DFT results

Crystal	Case	Method	Remark	Result
pair of neutral Li and B atoms in vacuum	head-on approach along the lowest potential curve found, at the stated c.m. energy	scalar-relativistic r2SCAN	not checked against measurements	distance of closest approach at 1000 eV 0.121 Å; distance of closest approach at 3000 eV 0.0539 Å
an isolated pair of neutral Ni and Pd atoms	lowest electronic state found, head-on collision, by centre-of-mass energy	scalar-relativistic PBE0	not checked against measurements	distance of closest approach at 1 eV 1.775 Å; distance of closest approach at 3 eV 1.679 Å; distance of closest approach at 10 eV 1.507 Å; distance of closest approach at 30 eV 1.298 Å; distance of closest approach at 100 eV 1.048 Å; distance of closest approach at 300 eV 0.820 Å
pair of neutral Os and Au atoms in vacuum	head-on approach along the lowest potential curve found, at the stated c.m. energy	scalar-relativistic r2SCAN	not checked against measurements; lacks spin-orbit coupling, which matters here	distance of closest approach at 1 eV 1.970 Å; distance of closest approach at 3 eV 1.887 Å; distance of closest approach at 10 eV 1.720 Å; distance of closest approach at 30 eV 1.510 Å; distance of closest approach at 100 eV 1.249 Å
pair of neutral As and Ru atoms in vacuum	head-on approach along the lowest potential curve found, at the stated c.m. energy	scalar-relativistic Hartree-Fock	not checked against measurements	distance of closest approach at 3000 eV 0.4535 Å
pair of neutral Tc and Pb atoms in vacuum	head-on approach along the lowest potential curve found, at the stated c.m. energy	scalar-relativistic Hartree-Fock	not checked against measurements; lacks spin-orbit coupling, which matters here	distance of closest approach at 1 eV 2.267 Å; distance of closest approach at 3 eV 2.134 Å; distance of closest approach at 10 eV 1.875 Å; distance of closest approach at 30 eV 1.596 Å; distance of closest approach at 100 eV 1.275 Å
an isolated pair of neutral Ne and Co atoms	lowest electronic state found, head-on collision, by centre-of-mass energy	scalar-relativistic ωB97M-V	not checked against measurements	distance of closest approach at 1000 eV 0.406 Å; distance of closest approach at 3000 eV 0.2614 Å
pair of neutral Mn and Pb atoms in vacuum	head-on approach along the lowest potential curve found, at the stated c.m. energy	scalar-relativistic PBE0	not checked against measurements	distance of closest approach at 300 eV 0.896 Å; distance of closest approach at 1000 eV 0.659 Å; distance of closest approach at 3000 eV 0.4774 Å
an isolated pair of neutral Ne and As atoms	lowest electronic state found, head-on collision, by centre-of-mass energy	scalar-relativistic PBE0	not checked against measurements	distance of closest approach at 1000 eV 0.4349 Å; distance of closest approach at 3000 eV 0.2853 Å
pair of neutral Ru and Ag atoms in vacuum	head-on approach along the lowest potential curve found, at the stated c.m. energy	scalar-relativistic Hartree-Fock	not checked against measurements	distance of closest approach at 1000 eV 0.698 Å; distance of closest approach at 3000 eV 0.4987 Å
pair of neutral Na and Cr atoms in vacuum	head-on approach along the lowest potential curve found, at the stated c.m. energy	scalar-relativistic PBE0	not checked against measurements	distance of closest approach at 1000 eV 0.4121 Å; distance of closest approach at 3000 eV 0.2615 Å
pair of neutral Ga and Sn atoms in vacuum	head-on approach along the lowest potential curve found, at the stated c.m. energy	scalar-relativistic Hartree-Fock	not checked against measurements	distance of closest approach at 1 eV 2.081 Å; distance of closest approach at 3 eV 1.937 Å; distance of closest approach at 10 eV 1.679 Å; distance of closest approach at 30 eV 1.401 Å; distance of closest approach at 100 eV 1.121 Å; distance of closest approach at 300 eV 0.889 Å
an isolated pair of neutral Mg and Se atoms	lowest electronic state found, head-on collision, by centre-of-mass energy	scalar-relativistic LDA	not checked against measurements	distance of closest approach at 1000 eV 0.4665 Å; distance of closest approach at 3000 eV 0.3083 Å
pair of neutral N and Ga atoms in vacuum	head-on approach along the lowest potential curve found, at the stated c.m. energy	scalar-relativistic PBE0	not checked against measurements	distance of closest approach at 1 eV 1.422 Å; distance of closest approach at 3 eV 1.338 Å; distance of closest approach at 10 eV 1.184 Å; distance of closest approach at 30 eV 0.996 Å; distance of closest approach at 100 eV 0.759 Å; distance of closest approach at 300 eV 0.558 Å
pair of neutral F and Zr atoms in vacuum	head-on approach along the lowest potential curve found, at the stated c.m. energy	scalar-relativistic Hartree-Fock	not checked against measurements	distance of closest approach at 1 eV 1.441 Å; distance of closest approach at 3 eV 1.390 Å; distance of closest approach at 10 eV 1.269 Å; distance of closest approach at 30 eV 1.089 Å; distance of closest approach at 100 eV 0.859 Å; distance of closest approach at 300 eV 0.662 Å
pair of neutral K and Ge atoms in vacuum	head-on approach along the lowest potential curve found, at the stated c.m. energy	scalar-relativistic ωB97M-V	not checked against measurements	distance of closest approach at 1 eV 2.179 Å; distance of closest approach at 3 eV 1.949 Å; distance of closest approach at 10 eV 1.613 Å; distance of closest approach at 30 eV 1.318 Å; distance of closest approach at 100 eV 1.014 Å; distance of closest approach at 300 eV 0.746 Å
pair of neutral Be and Xe atoms in vacuum	head-on approach along the lowest potential curve found, at the stated c.m. energy	scalar-relativistic LDA	not checked against measurements	distance of closest approach at 1000 eV 0.3812 Å; distance of closest approach at 3000 eV 0.2365 Å
pair of neutral Sn and Lu atoms in vacuum	head-on approach along the lowest potential curve found, at the stated c.m. energy	scalar-relativistic r2SCAN	not checked against measurements	distance of closest approach at 1 eV 2.136 Å; distance of closest approach at 3 eV 2.015 Å; distance of closest approach at 10 eV 1.784 Å; distance of closest approach at 30 eV 1.528 Å; distance of closest approach at 100 eV 1.234 Å; distance of closest approach at 300 eV 0.973 Å
pair of neutral As and Cs atoms in vacuum	head-on approach along the lowest potential curve found, at the stated c.m. energy	scalar-relativistic LDA	not checked against measurements	distance of closest approach at 1000 eV 0.673 Å; distance of closest approach at 3000 eV 0.4741 Å
an isolated pair of neutral Cl and Ca atoms	lowest electronic state found, head-on collision, by centre-of-mass energy	scalar-relativistic MP2	not checked against measurements; less sure, as one determinant describes the pair poorly	distance of closest approach at 1000 eV 0.4583 Å
pair of neutral Cr and Sr atoms in vacuum	head-on approach along the lowest potential curve found, at the stated c.m. energy	scalar-relativistic LDA	not checked against measurements	distance of closest approach at 1 eV 2.065 Å; distance of closest approach at 3 eV 1.803 Å; distance of closest approach at 10 eV 1.529 Å; distance of closest approach at 30 eV 1.294 Å; distance of closest approach at 100 eV 1.032 Å; distance of closest approach at 300 eV 0.803 Å
pair of neutral Xe and W atoms in vacuum	head-on approach along the lowest potential curve found, at the stated c.m. energy	scalar-relativistic CCSD(T)	not checked against measurements	distance of closest approach at 300 eV 1.017 Å; distance of closest approach at 1000 eV 0.756 Å
pair of neutral Al and Sn atoms in vacuum	head-on approach along the lowest potential curve found, at the stated c.m. energy	scalar-relativistic ωB97M-V	not checked against measurements	distance of closest approach at 1000 eV 0.536 Å
pair of neutral Na and Br atoms in vacuum	head-on approach along the lowest potential curve found, at the stated c.m. energy	scalar-relativistic LDA	not checked against measurements	distance of closest approach at 1 eV 1.714 Å; distance of closest approach at 3 eV 1.634 Å; distance of closest approach at 10 eV 1.450 Å; distance of closest approach at 30 eV 1.187 Å; distance of closest approach at 100 eV 0.897 Å; distance of closest approach at 300 eV 0.680 Å
pair of neutral Sb and Ta atoms in vacuum	head-on approach along the lowest potential curve found, at the stated c.m. energy	scalar-relativistic ωB97M-V	not checked against measurements	distance of closest approach at 300 eV 0.989 Å; distance of closest approach at 1000 eV 0.741 Å; distance of closest approach at 3000 eV 0.546 Å
an isolated pair of neutral K and Cu atoms	lowest electronic state found, head-on collision, by centre-of-mass energy	scalar-relativistic ωB97M-V	not checked against measurements	distance of closest approach at 1000 eV 0.508 Å; distance of closest approach at 3000 eV 0.3385 Å
pair of neutral Sr and Zr atoms in vacuum	head-on approach along the lowest potential curve found, at the stated c.m. energy	scalar-relativistic r2SCAN	not checked against measurements	distance of closest approach at 300 eV 0.908 Å; distance of closest approach at 1000 eV 0.644 Å; distance of closest approach at 3000 eV 0.4618 Å
an isolated pair of neutral O and Xe atoms	lowest electronic state found, head-on collision, by centre-of-mass energy	scalar-relativistic PBE0	not checked against measurements	distance of closest approach at 1 eV 1.689 Å; distance of closest approach at 3 eV 1.546 Å; distance of closest approach at 10 eV 1.360 Å; distance of closest approach at 30 eV 1.168 Å; distance of closest approach at 100 eV 0.936 Å; distance of closest approach at 300 eV 0.701 Å
pair of neutral H and Ge atoms in vacuum	head-on approach along the lowest potential curve found, at the stated c.m. energy	scalar-relativistic r2SCAN	not checked against measurements	distance of closest approach at 1 eV 1.085 Å; distance of closest approach at 3 eV 1.013 Å; distance of closest approach at 10 eV 0.863 Å; distance of closest approach at 30 eV 0.670 Å; distance of closest approach at 100 eV 0.4436 Å; distance of closest approach at 300 eV 0.2885 Å
pair of neutral N and K atoms in vacuum	head-on approach along the lowest potential curve found, at the stated c.m. energy	scalar-relativistic CCSD(T)	not checked against measurements	distance of closest approach at 1 eV 1.798 Å; distance of closest approach at 3 eV 1.555 Å; distance of closest approach at 10 eV 1.197 Å; distance of closest approach at 30 eV 0.963 Å; distance of closest approach at 100 eV 0.743 Å; distance of closest approach at 300 eV 0.542 Å
pair of neutral Rh and Pd atoms in vacuum	head-on approach along the lowest potential curve found, at the stated c.m. energy	scalar-relativistic ωB97M-V	not checked against measurements	distance of closest approach at 1 eV 1.945 Å; distance of closest approach at 3 eV 1.823 Å; distance of closest approach at 10 eV 1.631 Å; distance of closest approach at 30 eV 1.411 Å; distance of closest approach at 100 eV 1.152 Å; distance of closest approach at 300 eV 0.919 Å
an isolated pair of neutral W and Re atoms	lowest electronic state found, head-on collision, by centre-of-mass energy	scalar-relativistic Hartree-Fock	not checked against measurements	distance of closest approach at 300 eV 0.983 Å; distance of closest approach at 1000 eV 0.759 Å; distance of closest approach at 3000 eV 0.578 Å
pair of neutral K and Cr atoms in vacuum	head-on approach along the lowest potential curve found, at the stated c.m. energy	scalar-relativistic r2SCAN	not checked against measurements	distance of closest approach at 1 eV 2.165 Å; distance of closest approach at 3 eV 1.859 Å; distance of closest approach at 10 eV 1.524 Å; distance of closest approach at 30 eV 1.235 Å; distance of closest approach at 100 eV 0.931 Å; distance of closest approach at 300 eV 0.703 Å